Simulation summary

crystal & symmetry & case & functional & κ$_L$ ∥ a (within one 100 nm grain) [W/(m K)] & lattice thermal conductivity along the b axis within a single 100 nm grain [W/(m K)] & lattice contribution to the thermal conductivity along c within one grain of size 100 nm [W/(m K)] \\
\hline
Na$_2$PtH$_4$ & I4/mmm, tetragonal & at a temperature of 300 K & r²SCAN & 3.0 & 3.0 & 2.2 \\